Formula	Space group	Case	Method	Substitution energy [eV]
double perovskite Ba2ScNbO6	Fm-3m	Sr substituting for Sc, 1 in 4	PBEsol	5.83